{"compound": "hydroxylated (101) face of α-cristobalite SiO2 with 4.9 OH nm⁻² present as single silanols", "system": "band of the O-H stretch of weakly hydrogen-bonded OH bonded to Si (the lower in wavenumber of 2 such; one mode per cell) at the reacting site before the step O-H* + Ir(MeCp)(chd) → O-Ir(chd)* + MeCpH (chd = 1,3-cyclohexadiene), A_cell = 1.6 nm²", "method": "GGA-PBEsol", "remark": "not checked against measurements; rough, from few k-points", "infrared intensity (per cell, summed over both in-plane directions) [km/mol]": 520}